DFT results

[LDA] rhombohedral SnPdS2 in R-3m, No. 166, on the lattice of PdSnSe2: density of states within about 0.2 eV of the Fermi level = 0.719 states/eV per atom, mean Fermi velocity = 5.500 10⁵ m/s
[MS2] tetragonal Mo2Ta in P4/mmm, No. 123: density of states within about 0.2 eV of the Fermi level = 0.465 states/eV per atom
[r2SCAN] trigonal Zn2Ni2NbTi in P-3m1, No. 164: density of states within about 0.2 eV of the Fermi level = 0.423 states/eV per atom
[AM05] orthorhombic ordered Zr0.25Hf0.75C in Pmmm, No. 47: density of states within about 0.2 eV of the Fermi level = 0.142 states/eV per atom
[r2SCAN] tetragonal NbAs in P4/nmm, No. 129: density of states within about 0.2 eV of the Fermi level = 0.414 states/eV per atom, mean Fermi velocity = 3.789 10⁵ m/s, Drude plasma energy (mean over directions) = 3.991 eV, Drude plasma energy (in the basal plane) = 4.571 eV, Drude plasma energy (along c) = 2.446 eV, resistivity times mean free path, ρλ (mean over directions) = 17.45 10⁻¹⁶ Ω m²
[HSE06] Ta2SiP in P4mm: density of states within about 0.2 eV of the Fermi level = 0.380 states/eV per atom, mean Fermi velocity = 5.663 10⁵ m/s
[r2SCAN] orthorhombic Ru3CuNi2Pt2 in Fmmm, No. 69, +2% biaxial strain in the (001) plane: density of states within about 0.2 eV of the Fermi level = 1.543 states/eV per atom, energy relative to the unstrained cell = 9.623 meV/atom, mean in-plane stress, positive in tension = 5.619 GPa
[LDA] trigonal MoNbSi2 in P3m1, No. 156: density of states within about 0.2 eV of the Fermi level = 0.515 states/eV per atom
[HSE12s] CaMg in Pm-3m, on the lattice of CaZn: density of states within about 0.2 eV of the Fermi level = 0.712 states/eV per atom, mean Fermi velocity = 6.493 10⁵ m/s
[optB88-vdW] trigonal Al3Cu2 in P-3m1, No. 164: density of states within about 0.2 eV of the Fermi level = 0.251 states/eV per atom
[WC] YFe2Ga2C in P4/mmm, -1.5% biaxial strain in the (001) plane: density of states within about 0.2 eV of the Fermi level = 0.573 states/eV per atom
[BEEF-vdW] SrGa3 in R-3m: density of states within about 0.2 eV of the Fermi level = 0.362 states/eV per atom, mean Fermi velocity = 7.475 10⁵ m/s
[PBEsol] cubic PtSi in Pm-3m, No. 221: density of states within about 0.2 eV of the Fermi level = 0.323 states/eV per atom, mean Fermi velocity = 10.31 10⁵ m/s
[rSCAN] 2H-TaS2, -3% biaxial strain in the (0001) plane: density of states within about 0.2 eV of the Fermi level = 0.706 states/eV per atom
[PBEsol] trigonal VTi5C3 in P31m, No. 157: density of states within about 0.2 eV of the Fermi level = 1.013 states/eV per atom
[r2SCAN] Cu7Ge in Fm-3m: density of states within about 0.2 eV of the Fermi level = 0.255 states/eV per atom